r²SCAN+rVV10 predicts that an unsupported 8-cation-layer (101) slab cleaved from ferroelectric o-ZrO₂ (Pca21) (polar axis c, with 2 × (F⁻ added on the positive face and O replaced by F on the negative face) per 37 Å² cell) (remark: not checked against measurements) has a parent bulk phase energy with the monoclinic (P21/c) bulk set to zero of 34.8 meV per cation, a vacuum level of the positively polarized surface relative to the negatively polarized surface of 1.77 eV and an ionization potential change ΔI compared with the bare slab (bulk valence band top to vacuum level, both faces averaged) of -0.01 eV.
PBEsol on r²SCAN+rVV10 geometries predicts that a vacuum-separated HfO₂ (001) slab containing 2 cation planes and constructed from the tetragonal structure (space group P42/nmc) (indexed on a 3.6 × 3.6 × 5.2 Å cell, in-plane lattice relaxed, with areas as cut, bare, held to its symmetry) (remark: not checked against measurements) has a parent bulk phase energy with the monoclinic (P21/c) bulk set to zero of 134.8 meV per cation.
one-shot HSE06 on r²SCAN+rVV10 orbitals and geometries predicts that a vacuum-separated Hf₀.₅Zr₀.₅O₂ (100) slab containing 8 cation planes and constructed from the tetragonal structure (space group P42/nmc) (indexed on a 3.6 × 3.6 × 5.2 Å cell, Hf and Zr in alternate planes, with 1 × (O replaced by 2 F) on each face per 37 Å² cell) (remark: not checked against measurements) has a parent bulk phase energy with the monoclinic (P21/c) bulk set to zero of 125.5 meV per cation.